According to ωB97X-D3(BJ), the bimolecular gas-phase insertion step GeH2 + TaBr5 → Ta(GeH2Br)Br4 (remark: the bond is only partly broken in the product) has a ΔS of reaction at 1 bar and 298 K of -159.3 J/(mol K) and a zero-point energy correction to the reaction enthalpy of 14.6 kJ/mol.

At the r²SCAN+rVV10 level, the reaction B-N-H* + BCl3 → B-N-BCl2* + HCl (next cycle's ligand exchange; following N-H* + BCl3 → N-BCl2* + HCl and then N-BCl2* + NH3 → N-BCl(NH2)* + HCl and then N-BCl(NH2)* + NH3 → N-B(NH2)2* + HCl; the grafted B is bonded to one NH of the surface) on (0001)-oriented beta-Si3N4 with surface concentrations of 6.0 NH2/nm2 and 6.0 NH/nm2 (1.50 nm² supercell) shows a d_B–N (newly formed bond, final state) of 1.38 Å.

At the DFT (r2SCAN) level, an extra N atom in amorphous Ti35Si22N43 (in one cell, at the highest saddle of the easiest endless path, with nearby atoms Si 1.74, Ti 2.12, Ti 2.19, Ti 2.26, Ti 2.46 Å away) (remark: a learned potential made the glass; no mode is imaginary here, as the unstable one also moves the host) shows a lowest of the three N vibrational frequencies with host atoms fixed of 157 cm-1, a N local vibrational mode (LVM) frequency (middle of three, fixed host) of 386 cm-1 and a highest of the three local vibrational mode (LVM) frequencies of N in the frozen host of 710 cm-1.

According to DFT (r2SCAN), diffusion of the Hf(Al)-V(Al) complex in theta-Al2O3 in C2/m (path: the lowest for long-range travel along one line, charge -2) (remark: not checked against measurements) has a migration barrier of 2.55 eV.

According to TASK, a V_O complex with 2 N replacing 2 neighboring O, near the a-La2O3/a-SiO2 interface (0.5 Å into the a-La2O3 from interface 1) (remark: one site in one model; involves a charge at which the stack's own anions bond to each other; the same calculation in HSE06 missed its lab check) has a thermodynamic transition level ε(+2/0) relative to the valence band maximum of amorphous La2O3 of 0.68 eV.

According to r²SCAN+rVV10//rev-vdW-DF2, the reaction Si2H6* → SiH3SiH2* + H* on Si-terminated IrSi(011) (axes b < a < c) precovered with 4.4 PF3 per nm² (surface cell area 1.57 nm²) (remark: not checked against measurements; the surface itself rearranges; a bond is so stretched that an adsorbate may be little more than its pieces) has a surface reaction energy ΔE, each adsorbate in its own cell of -1.05 eV.

At the optB86b-vdW level, a bilayer of MoSiGeN4 (N-Ge-N-Mo-N-Si-N from the bottom) on MoSi2N4 in AbBcBbA AcCbCcA stacking (sites lettered from the bottom, anions in capitals, strained to a common lattice) (remark: not checked against measurements) shows an E_rel (reference: AbBcBbA BaAcAaB stacking) of 74.15 meV per unit cell, an interlayer separation measured between the facing planes of atoms of 3.403 Å and a potential step ΔV (upper minus lower vacuum) of 555.3 mV.

According to transition-state theory on ωB97M-V//r²SCAN+rVV10, the reaction O-H* + O-ZnCl* → (O)2Zn* + HCl (later ligand exchange; following O-H* + ZnCl2 → O-ZnCl* + HCl; the grafted Zn is bonded to one O and one OH of the surface) on a-SiO2 with 4.1 OH/nm² (1.45 nm² surface cell) (remark: r2SCAN+rVV10 missed its lab check on barriers; a lower path may exist; may be largely strain; one patch of a glass that a learned potential made; the products lie above the transition state; the saddle may be that of another motion) has a log10(k/s⁻¹) at 100 °C of -5.9, a log10(k/s⁻¹) at 200 °C of -1.8, a log10(k/s⁻¹) at 300 °C of 0.9 and a log10(k/s⁻¹) at 400 °C of 2.8.

At the DFT (r2SCAN) level, Zr diffusion along the coincidence interface of Mo(110) with Ti-terminated TiN(111) (14:13 lattice match, 0.8° rotation, strains of 0.2% and -2.7% in TiN) (remark: this method missed its lab check; an idealized interface) shows a Q ∥ [-111] (incl. any defect formation) of 4.28 eV, a Q ∥ [1-12] (incl. any defect formation) of 4.28 eV, a change in diffusion activation energy from bulk to boundary (direction of lowest activation energy) of -0.06 eV and a lowest grain-boundary diffusion activation energy relative to bulk, including the segregation energy of 0.06 eV.

According to r²SCAN+rVV10//rev-vdW-DF2, Ni(CH2CHCH2)2(g) + 12 H2O(g) → Ni(s) + 6 CO2(g) + 17 H2(g) (remark: this method missed its lab check, putting depositions too far uphill) has a reaction energy (electronic) of 5.88 eV, a free energy of reaction, ΔG_r, at 200 °C and a partial pressure of 1 bar for each gas of -1.98 eV, a free energy of reaction, ΔG_r, at 300 °C and a partial pressure of 1 bar for each gas of -3.00 eV and a free energy of reaction, ΔG_r, at 400 °C and a partial pressure of 1 bar for each gas of -4.08 eV.

According to HSE06 on r²SCAN+rVV10 geometries, a rocksalt (RS) AlN supercell with substitutional doping of 4.17 Si per 100 cations and 4.17 C per 100 anions (fully relaxed Al46Si2C2N46 supercell, one special quasi-random structure) (remark: this method missed its lab check) has a calculated electronic band gap (counting any defect levels) of 5.05 eV.

At the ωB97X-D3(BJ) level, gaseous PtCl2(tmeda) (name: dichloro(tetramethylethylenediamine)platinum) shows a Hirshfeld atomic charge of Pt of 0.22 e, a q_Hirshfeld per Cl atom of -0.34 e and a Hirshfeld charge on the tetramethylethylenediamine ligand of 0.46 e.

According to RPBE//rev-vdW-DF2, the reaction Rh(EtCp)(cod)* → Rh(cod)* + (EtCp)* on Rh(211) precovered with 7.9 O per nm² (1.78 nm² cell, cod: 1,5-cyclooctadiene) (remark: any barrier to entering the layer is left out) has a transition-state energy referenced to the vapor-phase reactant of 1.70 eV.

At the r²SCAN+rVV10 level, a slab model of the orthorhombic Pbcn ZrO2 (111) surface (free-standing, 5 cation layers) (indices for (a, b, c) = (5.0, 5.6, 5.2) Å, substitutional NH on O sites, 2 per 48 Å² on each side) (remark: not checked against measurements; the Pbcn crystal isn't quite a minimum; the bare film is only metastable; it may have no barrier to the lower form; only metastable) shows an energy of reaction of the bare film with NH3 to release H2O, per O replaced by NH (exothermic if negative) of 1.214 eV.

At the PBEsol+SOC + Landauer transport level, the tungsten-containing Σ = 3 (111)[1-10] symmetrical tilt (coherent twin) boundary in face-centred cubic Ir (occupying Ir lattice sites, 1.3 solutes per nm²) (remark: the same calculation in r2SCAN missed its lab check on pure metals' clean boundaries; may not be converged) shows a segregation-induced change in GB specific resistance of 0.069 fΩ m², a RA product of 0.207 fΩ m², an average probability of electron reflection of 27.3 % and an areal Landauer conductance of 1.319 ×10¹⁵ S/m².

At the binary-encounter-Bethe (BEB) theory on Hartree-Fock orbitals with an ωB97M-V threshold level, gaseous Zn(dmp)2 (name: bis(3-dimethylaminopropyl)zinc) (remark: not checked against measurements) shows an ionization rate constant K_iz for Maxwellian electrons at T_e = 2 eV of 1.1e-15 m³/s, an ionization rate constant K_iz for Maxwellian electrons at T_e = 3 eV of 7.3e-15 m³/s, an ionization rate constant K_iz for Maxwellian electrons at T_e = 5 eV of 4.3e-14 m³/s and an ionization rate constant K_iz for Maxwellian electrons at T_e = 10 eV of 2.2e-13 m³/s.

According to TASK on r²SCAN+rVV10 geometries, 2H-phase WSe2 (P63/mmc) with 6.25% substitution of Br for Se (dopant density 2.0×10²¹ cm⁻³) (layered bulk crystal, periodic neutral dopants, pristine r2SCAN+rVV10 cell, no SOC) (remark: the same calculation in HSE06 missed its lab check; the band is ill-defined at some k-points; the mass is rough, as the band is strongly mixed; the sampled k-points may miss some valleys) has an electron conductivity effective mass of 0.769 m_e and an unscreened plasma energy ħω_p of 1.90 eV.

At the hybrid DFT (HSE06) level, the Ga adatom defect in free-standing monolayer WS2 (2H phase) (remark: such sites, shapes and spins missed their lab check) shows a total spin magnetization for charge state +1 of 0.0 Bohr magnetons, a d(Ga–S) to the nearest neighbour at q = +1 of 2.77 Å, a height of the Ga atom above the outermost atomic plane (q = +1) of 2.06 Å, a Bader charge of the Ga atom in charge state +1 of 0.75 e, a total spin magnetization for charge state -1 of 0.0 Bohr magnetons and a d(Ga–S) to the nearest neighbour at q = -1 of 2.60 Å.

According to transition-state theory on r²SCAN+rVV10, one Ge adatom on adsorbate-free wurtzite ZnO(10-10) (remark: this method missed its lab check on barriers; a lower site may have been missed; the adatom is metastable, as it's lower once it enters or rearranges the surface) has a hopping rate per path in the second easiest direction at 25 °C of 2.4e-10 s⁻¹, a hopping rate per path in the second easiest direction at 100 °C of 6e-06 s⁻¹, a hopping rate per path in the second easiest direction at 250 °C of 0.63 s⁻¹ and a hopping rate per path in the second easiest direction at 400 °C of 380 s⁻¹.

According to TASK, N_Si–H near the SiO2-on-Si(001) interface, model 2 (0.8 Å into the a-SiO2 from interface 1) (remark: one site in one model; a metastable level in HSE06; includes a wider rearrangement of the stack; the same calculation in HSE06 missed its lab check) has a (-1/-2) charge transition level above the Si VBM of 0.92 eV.

According to r²SCAN ΔSCF, an O atom (bonded to 1 B at 1.39 Å, 1 Si at 1.64 Å and 1 Mo at 2.38 Å; bonded to the added B; 2.3 Å into the amorphous SiO2 from the electrode's outer plane) at interstitial B (1.7 Å into the amorphous SiO2 from the electrode's outer plane) in a stack of Mo(110)/a-SiO2/Mo(110) stack with 1.8 extra O atoms per nm² (remark: atoms' shifts narrowly missed their lab check; one small model of the interface; the stack has a lower, rebuilt form; includes a wider rearrangement of the stack; the oxide's binding energies are probably too high) has an O 1s XPS peak position in binding energy (E_F = 0, calibrated to one measured peak) of 532.47 eV.

At the ωB97M-V//ωB97X-D3(BJ) level, the gas-phase oxidative addition Mo(C6H6)(CO)2 + Si2H6 → Mo(C6H6)(SiH3)2(CO)2 (remark: this method missed its lab check on transition metals' reaction enthalpies; the path may end in a higher isomer of the product) shows a ΔH_rxn at 298 K of -178.7 kJ/mol, a Δ_rG(100 °C, 1 bar) of -113.0 kJ/mol, a Δ_rG(200 °C, 1 bar) of -95.1 kJ/mol, a Δ_rG(300 °C, 1 bar) of -77.3 kJ/mol and a Δ_rG(400 °C, 1 bar) of -59.6 kJ/mol.

According to PBEsol on rescaled r²SCAN geometries, a S interstitial defect (S(i)) in cubic Al in Fm-3m (ground-state configuration, S adjacent to 4 Al, S2 gas as the S reservoir) (remark: not checked against measurements) has a solution energy E_sol excluding zero-point energy of 0.81 eV and a ZPE-corrected solution energy (ZPE from r2SCAN) of 0.85 eV.

According to hybrid DFT (HSE06), a Ge dangling bond (backed by three O) with added Cl near the interface of GeO2 on Ge(001) (3.6 Å into the amorphous GeO2 from interface 2) (remark: one site in one model) has a net spin magnetic moment in charge state 0 of 0.00 Bohr magnetons, a shortest bond length of the Cl atom, to Ge, charge state 0 of 2.090 Å and an IAO charge on the chlorine atom (q = 0) of -0.23 e.

At the r²SCAN+rVV10 level, the band of the Si-F stretch of F bonded to Ru and Si (mixed with the Si-F stretch of F bonded to Si; one mode per cell) at the reacting site before the step F* + SiF3* → SiF4 (earlier: SiF4 dissociates at its bond to F) on bare (0001)-oriented Ru (cell area 1.0 nm²) (remark: such values missed their lab check in r2SCAN+rVV10) shows a harmonic normal-mode frequency of 727 cm-1.

According to r²SCAN ΔSCF on r²SCAN+rVV10 geometries, a Si atom (bonded to 3 O and C) of intact adsorbed Si(nPr)(OMe)3 on adsorbate-free Mo (110) facet (surface coverage 0.65 nm⁻²) (remark: its lab check passed, but had no case like this; at best metastable, as a reacted form is lower) has a BE(Si 2p3/2) relative to the Fermi edge with single-line experimental calibration of 103.31 eV.

At the rev-vdW-DF2 level, dissociation of adsorbed CH2NH2 into CH2NH* and H* on Al-terminated Ni2Al3(10-11) (remark: this method missed its lab check) shows a transition-state energy relative to the adsorbed reactant of 1.04 eV.

According to RPBE//rev-vdW-DF2, adsorbed CHOH → adsorbed HCO + adsorbed H on η2-CuAl(001) with Al/Cu termination, lattice axes labelled so that b < c < a has a transition-state energy relative to the adsorbed reactant of 0.67 eV.

According to DFT (r2SCAN), an O atom (bonded to 4 Zn; 3.43 Å from the defect) at an O vacancy (charge +2; the missing O was bonded to 1 In and 3 Zn; nearest metals Zn at 1.9 Å, Zn at 2.3 Å, In at 2.3 Å, Zn at 2.6 Å and Zn at 2.9 Å) in amorphous In-Zn oxide (In:Zn = 1:2) (remark: such values missed their lab check; a learned potential made the glass) has a NQCC C_Q for ¹⁷O of -2.34 MHz and an electric field gradient asymmetry parameter of 0.88.

At the rev-vdW-DF2 level, the reaction HMe-amd* → Me-amd* + H* on Ni/Si-terminated NiSi(010) (axes b < a < c) (HMe-amd: N,N'-dimethylacetamidine, Me-amd: N,N'-dimethylacetamidinate) (remark: not checked against measurements) shows a surface reaction energy ΔE, each adsorbate in its own cell of -0.48 eV.

At the DFT (r2SCAN) level, Sn migration by the interstitial mechanism in CaF2 in Fm-3m (path: the lowest for long-range travel, charge 0) (remark: depends on the cell's size; a rival form or path lies close; it may have changed its form; not checked against measurements) shows a migration barrier at a hydrostatic volumetric strain of +1.5% of 1.100 eV and a migration energy at +2% biaxial strain in the (001) plane for the most favorable orientation of 0.927 eV.

At the LAK on r²SCAN geometries level, an H atom (neighbours In at 1.86 Å (which has 4 O), In at 1.96 Å (5 O); nearest O at 2.39 and 2.57 Å) at interstitial H (charge -1; as H on metal; nearest metals In at 1.9 Å, In at 2.0 Å, Ga at 2.7 Å, In at 3.1 Å and Zn at 3.2 Å) in amorphous In-Ga-Zn-O (In:Ga:Zn = 2:3:1) (remark: such values missed their lab check, which had only other elements; a learned potential made the glass; usually not the lowest form at this charge; includes a lasting rearrangement of the glass) shows a quadrupolar coupling C_Q(²H) of 0.067 MHz and an electric field gradient asymmetry parameter of 0.05.